1. clean β-Si3N4(0001) slab, surface Si atom (bonded to 3 N, and to O of the adsorbate; 0.2 Å below the adsorbate-free surface's top heavy atom; one of 2 alike) beside reacted H2O2 (split into 2 × OH (on Si)), 0.67 nm⁻² coverage: PBEsol ΔSCF on r2SCAN+rVV10 geometries (remark: its lab check passed, but had no case like this; the surface is metastable, as it has a lower form; other products may be lower) Si 2p3/2 binding energy (referenced to the vacuum level of the adsorbate-free surface, calibrated to one measured line) 106.22 eV, Si 2p3/2 chemical shift referenced to the substrate's own Si 2p3/2 line -0.51 eV
2. bare anatase-phase TiO2 (101) substrate, Si atom (in H2ISi; bonded to 2 H and I, and to O of the surface) of reacted SiH2I2 (split into H2ISi (on O and Ti) and I (on Ti)), 0.86 nm⁻² coverage: r2SCAN ΔSCF on r2SCAN+rVV10 geometries (remark: its lab check passed, but had no case like this; other products may be lower) Si 2p3/2 binding energy (referenced to the vacuum level of the adsorbate-free surface, calibrated to one measured line) 107.04 eV
3. GaAs(100)-(2×2), ending in As dimers with one H each, Si atom (in C5H16NSi, which has no bond to the surface; bonded to 3 C and N) of reacted SiMe3(NMe2) (turned into C5H16NSi (with H from the slab, with no bond to the surface)), 0.78 nm⁻² coverage: HSE06 ΔSCF on r2SCAN+rVV10 geometries (remark: its lab check passed, but had no case like this; other products may be lower) Si 2p3/2 binding energy (referenced to the vacuum level of the adsorbate-free surface, calibrated to one measured line) 107.14 eV
4. hydroxylated monoclinic HfO2(-111), with 2.3 terminal OH and 2.3 bridging OH per nm², Si atom (in H3OSi; bonded to 2 H and O, and to 2 O of the surface) of the adsorbed product of the step O-SiH2(NEt2)* + H2O → O-SiH2(OH)* + HNEt2 (earlier: SiH2(NEt2)2 binds at O-H and loses NEt2 as HNEt2), coverage 0.76 per nm²: HSE06 ΔSCF on r2SCAN+rVV10 geometries (remark: its lab check passed, but had no case like this; the product may have lower forms) Si 2p3/2 binding energy (referenced to the vacuum level of the adsorbate-free surface, calibrated to one measured line) 106.72 eV
5. bare, unpassivated (100) TiN, Si atom (in C2H6ClSi; bonded to 2 C and Cl, and to Ti of the surface) of reacted SiMe2Cl2 (split into C2H6ClSi (on Ti) and Cl (on Ti)), 0.86 nm⁻² coverage: PBEsol ΔSCF on r2SCAN+rVV10 geometries (remark: its lab check passed, but had no case like this; other products may be lower) Si 2p3/2 binding energy (referenced to the Fermi level, calibrated to one measured line) 100.15 eV
6. clean Si(111)-(2×2) adatom–rest-atom surface, surface Si atom (bonded to 3 Si, and to C of the adsorbate; 1.0 Å below the adsorbate-free surface's top heavy atom) beside intact adsorbed acetylacetone (enol), 0.65 nm⁻² coverage: HSE06 ΔSCF on r2SCAN+rVV10 geometries (remark: the real surface's full reconstruction is left out; at best metastable, as a reacted form is lower) Si 2p3/2 binding energy (referenced to the vacuum level of the adsorbate-free surface, calibrated to one measured line) 104.23 eV, Si 2p3/2 chemical shift referenced to the substrate's own Si 2p3/2 line 0.12 eV
7. adsorbate-free (100) surface of Si0.5Ge0.5 with p(2×2)-ordered tilted dimers, Si atom (in F3Si; bonded to 3 F, and to Ge of the surface) of reacted SiF4 (split into F3Si (on Ge) and F (on Si)), 0.82 nm⁻² coverage: r2SCAN ΔSCF on r2SCAN+rVV10 geometries (remark: its lab check passed, but had no case like this; one random arrangement of the alloy; other products may be lower) Si 2p3/2 binding energy (referenced to the vacuum level of the adsorbate-free surface, calibrated to one measured line) 107.84 eV, Si 2p3/2 chemical shift referenced to the substrate's own Si 2p3/2 line 3.63 eV, Si 2p3/2 core-level shift excluding final-state screening, relative to the same line of the substrate 1.82 eV, Si 2p3/2 final-state shift vs. the substrate line 1.81 eV
8. structurally distorted (100)-oriented cubic TaN with a bare surface, Si atom (in SiH; bonded to H, and to N and 2 Ta of the surface) of reacted SiH3 (split into SiH (on N and Ta) and 2 × H (on Ta)), 0.65 nm⁻² coverage: RPBE ΔSCF on r2SCAN+rVV10 geometries (remark: its lab check passed, but had no case like this; the thin slab distorts; the surface is metastable, as it has a lower form; the slab is probably too thin, so it may be 0.4 eV off; other products may be lower) Si 2p3/2 binding energy (referenced to the Fermi level, calibrated to one measured line) 99.67 eV
9. bare bixbyite In2O3(111), Si atom (in H2ISi; bonded to 2 H and I, and to O of the surface) of reacted SiH2I2 (split into H2ISi (on O) and I (on In)), coverage 0.56 per nm²: HSE06 ΔSCF on r2SCAN+rVV10 geometries (remark: its lab check passed, but had no case like this; other products may be lower) Si 2p3/2 binding energy (referenced to the vacuum level of the adsorbate-free surface, calibrated to one measured line) 107.50 eV
10. OH-terminated α-cristobalite SiO2(101) bearing 4.9 single Si–OH groups per square nanometer, Si atom (in C6H18SbSi2Sn; bonded to 3 C and Sb; one of 2 alike) of the adsorbed product of the step O-SnCl* + Sb(SiMe3)3 → O-Sn(Sb(SiMe3)2)* + SiMe3Cl (earlier: SnCl2 binds at O-H and loses Cl as HCl), 0.61 nm⁻² coverage: HSE06 ΔSCF on r2SCAN+rVV10 geometries (remark: its lab check passed, but had no case like this; the product may have lower forms; less sure, as electrons probably drifted into a level that the hole pulls down) Si 2p3/2 binding energy (referenced to the vacuum level of the adsorbate-free surface, calibrated to one measured line) 105.20 eV, Si 2p3/2 chemical shift referenced to the substrate's own Si 2p3/2 line -3.49 eV
11. Al2O3(0001) (α phase, hydroxylated, terminal OH: 5.1 nm⁻², bridging OH: 5.1 nm⁻²), Si atom (in SiH3; bonded to 3 H, and to O of the surface) of the adsorbed product of the step O-H* + SiH3(NiPr2) → O-SiH3* + HNiPr2, 0.73 nm⁻² coverage: r2SCAN ΔSCF on r2SCAN+rVV10 geometries (remark: its lab check passed, but had no case like this; the product may have lower forms) Si 2p3/2 binding energy (referenced to the vacuum level of the adsorbate-free surface, calibrated to one measured line) 106.56 eV
12. bare C54-TiSi2(001), surface Si atom (bonded to 2 Si and 4 Ti, and to Si of the adsorbate; 0.1 Å above the adsorbate-free surface's top heavy atom; one of 2 alike) beside intact adsorbed SiH3, coverage 0.64 per nm²: r2SCAN ΔSCF on r2SCAN+rVV10 geometries (remark: its lab check passed, but had no case like this; the thin slab distorts; the surface is metastable, as it has a lower form) Si 2p3/2 binding energy (referenced to the Fermi level, calibrated to one measured line) 99.18 eV, Si 2p3/2 chemical shift referenced to the substrate's own Si 2p3/2 line 0.21 eV, Si 2p3/2 core-level shift excluding final-state screening, relative to the same line of the substrate 0.26 eV, Si 2p3/2 final-state shift vs. the substrate line -0.05 eV